Computed values

| formula | space group | system | functional | remark | result |
|---|---|---|---|---|---|
| hydroxylated monoclinic ZrO2(-111) slab carrying 2.3 terminal OH groups, 2.3 bridging OH groups and 2.3 H2O molecules per square nanometer of surface | - | surface Zr atom (bonded to 7 O; 2.7 Å below the surface's top heavy atom; one of 9 alike) | r²SCAN on r²SCAN+rVV10 geometries | - | Bader atomic charge q(Zr) in the electronic ground state 2.65 e; Bader charge of Zr with the core hole (hole charge included) 2.70 e; range (max − min) of Zr 3d5/2 shifts over like atoms in the initial-state approximation 0.21 eV |
| hydroxylated α-Al2O3(0001), with 15.3 bridging OH per nm² | - | C atom (in C2H6Al; bonded to 3 H and Al; C-Al 2.02 Å) of the adsorbed product of the step O-SiMe3* + Al2Me6 → O-Al2Me5* + SiMe4 (earlier: SiMe3(NMe2) binds at O-H and loses NMe2 as HNMe2), coverage 0.73 per nm² | r²SCAN+rVV10 | the product may have lower forms | shortest C–H bond length 1.09 angstrom; distance from C to its farthest bonded H neighbor 1.10 angstrom; z − z(top heavy atom of the adsorbate-free surface) 2.6 angstrom |
| α-cristobalite SiO2(101) surface with 4.9 Si-CH3 groups per nm² | - | Xe atom (in FXe; bonded to F, and to C of the surface) of reacted XeF2 (split into CH3FXe (with CH3 from the slab, with no bond to the surface) and F (on Si)), coverage 0.61 per nm² | HSE06 ΔSCF on r²SCAN+rVV10 geometries | not checked against measurements; other products may be lower | ΔBE(Xe 3d5/2) vs. gas-phase XeF2 (reference Xe bonded to 2 F) -2.96 eV |
| (111) slab in vacuum with 5 cation layers cleaved from bulk cubic HfO2 (space group P-43m) | - | with 1 HF taken up on each face per 44 Å² cell | PBEsol on r²SCAN+rVV10 geometries | not checked against measurements; the film left that phase as it relaxed, and what it became depends on the search | surface excess energy per unit area relative to the parent crystal and gaseous HF at 0 K, averaged over both sides 0.332 J/m²; E_form from bulk monoclinic P21/c and free molecular HF at 0 K 247.7 meV per cation |
| amorphous mixed oxide of indium, gallium and zinc in the atomic proportions 5:1:3 | - | Zn atom (neighbours O at 1.91, 1.96 and 1.97 Å; nearest metal Zn at 2.66 Å; 1.71 Å from the defect) at an O vacancy (charge +1; the missing O was bonded to 2 In and 2 Zn; nearest metals Zn at 1.7 Å, In at 2.1 Å, In at 2.2 Å, Zn at 2.9 Å and Zn at 3.4 Å) | r2SCAN | a learned potential made the glass; the structure isn't a minimum in HSE06; it may ionize in a larger cell; this form is never the stable one in HSE06 | s contribution to the local spin moment in the PAW sphere 0.039 electrons; p component of the local spin magnetization in the PAW sphere 0.040 electrons; d-projected spin population within the atomic PAW sphere 0.003 electrons |
| C2H2(ads) → CHC(ads) + H(ads) on NiSi(111) with mixed Ni/Si termination | - | - | harmonic transition-state theory on RPBE//rev-vdW-DF2 | - | log₁₀ of the forward rate constant kf (s⁻¹) at 200 °C -6.9; log₁₀ of the forward rate constant kf (s⁻¹) at 300 °C -3.4; log₁₀ of the forward rate constant kf (s⁻¹) at 400 °C -0.9; log10 of the reverse rate constant in s⁻¹ at 300 °C, per site at unit coverages 2.8; log10 of the probability of reaction per surface impingement from the gas at 300 °C -1.7 |
| one W atom on a free-standing 1H-WSe2 sheet with an O impurity on one Se site of the upper surface | - | where it lands from above, in a periodic sheet of 81 atoms | r²SCAN+rVV10 | - | ε_HOMO relative to E_vac on the atom's side -4.84 eV; E_LUMO − E_vac (atom side) -3.84 eV |
| gas-phase reaction Zn(acac)2(CO) → Zn(acac)2 + CO | - | acac: acetylacetonato | r²SCAN-D4//PBE0-D3(BJ) | not checked against measurements; a ligand is only loosely held | bond dissociation enthalpy, ΔH_298 6.9 kJ/mol |
| cubic W | Im-3m | in tension along [100], other stresses relaxed | RPBE | not checked against measurements | critical engineering strain εc at peak tensile stress 15 % |
| gas-phase dissociative electron attachment e⁻ + GeMe3(vinyl) → GeMe2(vinyl)⁻ + CH3 | - | - | B2GP-PLYP-D3(BJ)//ωB97X-D3(BJ) | not checked against measurements | 0 K thermochemical limit for the reaction 2.05 eV |
| N-doped amorphous Ga-Zn-O (one N_O, Ga:Zn = 2:1) | - | at an O site originally bonded to Ga at 1.84 Å, Ga at 1.86 Å, Ga at 1.89 Å | r2SCAN | a learned potential made the glass; not checked against measurements, and a related check on crystals missed; one site in one model | (1+/1-) level relative to the valence band maximum 0.51 eV |
| the aqueous cleavage of the Si-C bond of Si(OSiH3)3-CH3 (a cluster model of a low-k organosilicate) by F⁻ with NH4⁺ | - | 3 further explicit waters, etchant at 1 mol/L, its parts already together, direct path with no adduct | PBE0-D3(BJ)/SMD//B3LYP-D4 | this method missed its lab check | ΔG(separated reactants → reactant complex) at 25 °C 32.8 kJ/mol; Gibbs energy of the transition state relative to the separated reactants (Si-F forms, Si-C breaks and H transfer, 25 °C) 186.7 kJ/mol; Gibbs free energy of the product complex relative to the separated reactants at 25 °C -48.9 kJ/mol |
| BeSe | F-43m | slip by 1/6[11-2] on (111), in the glide set | r2SCAN | not checked against measurements | unstable stacking-fault energy, relaxed only along the normal 983 mJ/m²; u_max/u_slip on the γ-line, with relaxation only perpendicular to the slip plane 0.5; peak restoring shear stress from the GSFE curve, normal-only relaxation 15.58 GPa; γ-surface energy at the full slip vector, atoms relaxed only perpendicular to the slip plane 38.7 mJ/m² |
| Ni2Al3 | P-3m1 | O migration by the interstitial mechanism, at the highest saddle for diffusion in three dimensions, O next to 3 Al and 2 Ni | r2SCAN | - | shortest oxygen-aluminum distance 1.71 angstrom; shortest oxygen-nickel distance 1.87 angstrom; separation of the oxygen atom from the closest ideal O-neighboring aluminum lattice site 1.37 angstrom; oxygen hopping distance 2.33 angstrom |
| Pd cluster with 6 atoms on Mo(110) | - | unreacted with the surface | r²SCAN+rVV10 | this method missed its lab check | energy of the heaped or upright form less the flat-lying form 1.74 eV |
| diamond-cubic Ge | Fd-3m | Sn on Ge's site | r2SCAN | - | tin Bader net charge at a total defect charge of 0 0.34 e |
| rhombohedral Pb2ZrTiO6 | R3m | indium replacing titanium (In_Ti) | r2SCAN | this charge state isn't settled | nearest-neighbor In-O distance (charge state 0) 2.10 angstrom; displacement of In from the lattice site in charge state 0 0.05 angstrom; nearest-neighbor In-O distance (charge state -1) 2.08 angstrom; displacement of In from the lattice site in charge state -1 0.04 angstrom |
| substitutional B at a site 4.6 Å below the Ta(110) surface | - | - | BEEF-vdW on rescaled rev-vdW-DF2 geometries | the same calculation in rev-vdW-DF2 missed its lab check on pure metals | ΔE_sub (B from BH3(g) − 3/2 H2(g), Ta to Ta(s)) 0.94 eV |
| bare Ir(111) | - | F atom (bonded to Mo; F-Mo 1.84 Å; one of 2 alike) of intact adsorbed MoF6, coverage 0.98 per nm² | r²SCAN+rVV10 | partly dissociated, with a bond stretched by over 18% | z − z(top heavy atom of the adsorbate-free surface) 3.0 angstrom |
| In-Zn-O in the amorphous phase (In:Zn at. ratio 1:3) | - | Zn atom (bonded to 3 O; to 4 O without the defect; 1.34 Å from the defect) at an O vacancy holding one H (charge -1; as H on metal; the missing O was bonded to 4 Zn; nearest metals Zn at 1.3 Å, Zn at 1.7 Å, Zn at 1.7 Å, Zn at 2.8 Å and In at 3.3 Å) | r2SCAN | such values missed their lab check; a learned potential made the glass; it may ionize in a larger cell; metals trap two of the electrons, and in HSE06 such forms are almost never as stable as charge +1; includes a lasting rearrangement of the glass | C_Q(⁶⁷Zn) 30.8 MHz; asymmetry parameter of the nuclear quadrupole interaction 0.16 |
| the reaction CH3CH2CH* → CH3CH2C* + H* on Rh(211) | - | - | rev-vdW-DF2 | not checked against measurements | surface reaction energy ΔE, each adsorbate in its own cell -0.59 eV |
| 4H-SiC | - | interstitial boron atom (B_i), 4H polytype, charge +1, C3v symmetry, local vibrational mode: the 2nd highest of 2, mostly of atoms other than the defect's B, in a phonon gap | r2SCAN | its lab check passed, but had no case like this | harm. freq. 661 cm-1 |
| In-Ga-O in the amorphous phase (In:Ga at. ratio 3:1) | - | O atom (bonded to 2 In and 1 Ga at 1.78 to 2.18 Å), defect-free, quenched sample 2 | r2SCAN | such values missed their lab check; a learned potential made the glass | ¹⁷O NMR quadrupolar coupling parameter C_Q 4.65 MHz; asymmetry parameter of the nuclear quadrupole interaction 0.56 |
| the gas-phase dissociative electron attachment e⁻ + CoOBr → CoBr + O⁻ | - | - | CCSD(T)//ωB97X-D3(BJ) | not checked against measurements | 0 K thermochemical limit for the reaction 3.04 eV |